According to DD-r2SCAN + one-dimensional multiphonon theory with HSE06 coupling, a vacancy of Ti in anatase TiO2 [I41/amd] (net spin 1 μB at charge -1 and 0 μB at charge -2, in a metastable form at charge -2) (remark: one charge is never the lowest (negative U); the host also self-traps holes; from an extrapolated curve; other routes probably dominate; such values missed their lab check badly, and real capture can be far faster) has a hole-capture cross section of the -2 charge state at 300 K, direct multiphonon process of 2.3e-16 cm². At the r2SCAN + one-dimensional multiphonon theory with HSE06 coupling level, the (Be_Ga + Va_O) complex in beta-Ga2O3 (on the Ga site with 4 O neighbours at a mean 1.84 Å and the O site with 3 Ga neighbours at a mean 1.91 Å, net spin 1 μB at charge 0 and 0 μB at charge -1, in a metastable form at charge -1) (remark: one charge is never the lowest (negative U); the host also self-traps holes; from an extrapolated curve; other routes probably dominate; such values missed their lab check badly, and real capture can be far faster) shows a hole-capture cross section of the -1 charge state at 300 K, direct multiphonon process of 2.6e-17 cm². According to r2SCAN + one-dimensional multiphonon theory with HSE06 coupling, C on O's site in HfZrO4 [Pc] (on the O site with 2 Hf + 2 Zr neighbours at a mean 2.19 Å, net spin 1 μB at charge +3 and 0 μB at charge +2) (remark: it has rearranged away from the named sites; the host also self-traps holes; such values missed their lab check badly, and real capture can be far faster) has a hole-capture cross section of the +2 charge state at 300 K, direct multiphonon process of 1.6e-20 cm². At the r2SCAN + one-dimensional multiphonon theory with HSE06 coupling level, the point defect Re_In in bixbyite In2O3 (on the In site with 6 O neighbours at a mean 2.18 Å, net spin 2 μB at charge +2 and 3 μB at charge +1, in a metastable form at charge +2) (remark: the host also self-traps holes; from an extrapolated curve; the repulsion is overstated; depends on where the coupling is taken; such values missed their lab check badly, and real capture can be far faster) shows a hole-capture cross section of the +1 charge state at 300 K, direct multiphonon process of 1.3e-21 cm². At the DD-r2SCAN + one-dimensional multiphonon theory with HSE06 coupling level, the point defect Be_Al in sapphire (Al2O3) (net spin 2 μB at charge +1 and 1 μB at charge 0) (remark: from an extrapolated curve; such values missed their lab check badly, and real capture can be far faster) shows a hole-capture cross section of the 0 charge state at 300 K, direct multiphonon process of 3e-15 cm². According to r2SCAN + one-dimensional multiphonon theory with HSE06 coupling, C on N's site next to a vacancy of N in beta-Si3N4 [P63/m] (on the N site with 3 Si neighbours at a mean 1.73 Å and the N site with 3 Si neighbours at a mean 1.74 Å, net spin 0 μB at charge +2 and 1 μB at charge +1, in a metastable form at charge +1) (remark: one charge is never the lowest (negative U); from an extrapolated curve; other routes probably dominate; depends on where the coupling is taken; such values missed their lab check badly, and real capture can be far faster) has an electron-capture cross section of the +2 charge state at 300 K, direct multiphonon process of 3e-20 cm². According to r2SCAN + one-dimensional multiphonon theory with HSE06 coupling, interstitial Pt in zinc-blende GaAs [F-43m] (net spin 1 μB at charge +1 and 0 μB at charge 0) (remark: from an extrapolated curve; near or past the s-wave limit, so it only shows fast capture; such values missed their lab check badly, and real capture can be far faster) has a hole-capture cross section of the 0 charge state at 300 K, direct multiphonon process of 2.2e-13 cm². At the DD-r2SCAN + one-dimensional multiphonon theory with HSE06 coupling level, the (Ta_Hf + H_i) complex in monoclinic HfO2 (net spin 0 μB at charge 0 and 1 μB at charge -1) (remark: from an extrapolated curve; near or past the s-wave limit, so it only shows fast capture; such values missed their lab check badly, and real capture can be far faster) shows an electron-capture cross section of the 0 charge state at 300 K, direct multiphonon process of 1.8e-14 cm². According to DD-r2SCAN + one-dimensional multiphonon theory with HSE06 coupling, vanadium (V, which isn't a vacancy) on Si's site in 3C-SiC [F-43m] (net spin 0 μB at charge +1 and 1 μB at charge 0) (remark: other routes probably dominate; such values missed their lab check badly, and real capture can be far faster) has an electron-capture cross section of the +1 charge state at 300 K, direct multiphonon process of 3.1e-24 cm² and a hole-capture cross section of the 0 charge state at 300 K, direct multiphonon process of 3.6e-24 cm². According to HSE06 + one-dimensional multiphonon theory, the point defect Zr_C in cubic C [Fd-3m] (net spin 1 μB at charge +1 and 0 μB at charge 0) (remark: from an extrapolated curve; such values missed their lab check badly, and real capture can be far faster) has a hole-capture cross section of the 0 charge state at 300 K, direct multiphonon process of 9.9e-15 cm², a hole-capture cross section of the 0 charge state at 150 K, direct multiphonon process of 1e-14 cm², a hole-capture cross section of the 0 charge state at 450 K, direct multiphonon process of 1e-14 cm², a direct multiphonon hole capture coefficient at 300 K for the defect in charge state 0 of 1.5e-07 cm³/s and a local Arrhenius activation energy of the cross-section for capturing a hole at charge 0, near 300 K of 0.00 eV. According to HSE06 + one-dimensional multiphonon theory, the (In_Ga + Va_Ga) complex in wurtzite GaN [P63mc] (net spin 1 μB at charge -2 and 0 μB at charge -3) (remark: such values missed their lab check badly, and real capture can be far faster) has an electron-capture cross section of the -2 charge state at 300 K, direct multiphonon process of 7.2e-20 cm², an electron-capture cross section of the -2 charge state at 150 K, direct multiphonon process of 7.8e-21 cm², an electron-capture cross section of the -2 charge state at 450 K, direct multiphonon process of 2.1e-19 cm², a direct multiphonon electron capture coefficient at 300 K for the defect in charge state -2 of 1.9e-12 cm³/s and an activation energy of the electron capture cross-section near 300 K, charge state -2 of 0.07 eV. At the r2SCAN + one-dimensional multiphonon theory with HSE06 coupling level, Mn on Sn's site in rutile SnO2 [P42/mnm] (net spin 3 μB at charge 0 and 4 μB at charge -1) (remark: one charge would lose its carrier to a band; such values missed their lab check badly, and real capture can be far faster) shows an electron-capture cross section of the 0 charge state at 300 K, direct multiphonon process of 2.3e-23 cm². At the DD-r2SCAN + one-dimensional multiphonon theory with HSE06 coupling level, the point defect Va_O in α-quartz GeO2 [P3121] (net spin 1 μB at charge +1 and 0 μB at charge 0, in a metastable form at charge 0) (remark: one charge is never the lowest (negative U); such values missed their lab check badly, and real capture can be far faster) shows an electron-capture cross section of the +1 charge state at 300 K, direct multiphonon process of 4.9e-16 cm². At the DD-r2SCAN + one-dimensional multiphonon theory with HSE06 coupling level, the (Va_Zn + H_i) complex in wurtzite ZnO [P63mc] (net spin 1 μB at charge 0 and 0 μB at charge -1) (remark: the carrier changes its orbital on the way; from an extrapolated curve; near or past the s-wave limit, so it only shows fast capture; such values missed their lab check badly, and real capture can be far faster) shows a hole-capture cross section of the -1 charge state at 300 K, direct multiphonon process of 2.8e-13 cm². According to HSE06 + one-dimensional multiphonon theory, the (Mg_Zn + N_O) complex in monoclinic indium gallium zinc oxide InGaZnO4 [P2/m] (with its cations ordered, on the O site with 2 Ga + 2 Zn neighbours at a mean 1.99 Å, net spin 1 μB at charge +2 and 0 μB at charge +1, in a metastable form at charge +1) (remark: one charge is never the lowest (negative U); the pair isn't bound at some charges; such values missed their lab check badly, and real capture can be far faster) has a hole-capture cross section of the +1 charge state at 300 K, direct multiphonon process of 6.5e-19 cm², a hole-capture cross section of the +1 charge state at 150 K, direct multiphonon process of 6.9e-20 cm², a hole-capture cross section of the +1 charge state at 450 K, direct multiphonon process of 1.7e-18 cm², a direct multiphonon hole capture coefficient at 300 K for the defect in charge state +1 of 5.3e-12 cm³/s and a local Arrhenius activation energy of the cross-section for capturing a hole at charge +1, near 300 K of 0.07 eV. At the HISS + one-dimensional multiphonon theory with HSE06 coupling level, Ba on Zr's site in monoclinic ZrO2 [P21/c] (net spin 2 μB at charge +2 and 1 μB at charge +1) (remark: the same atoms are lower as another defect; the host also self-traps holes; from an extrapolated curve; such values missed their lab check badly, and real capture can be far faster) shows a hole-capture cross section of the +1 charge state at 300 K, direct multiphonon process of 1e-16 cm².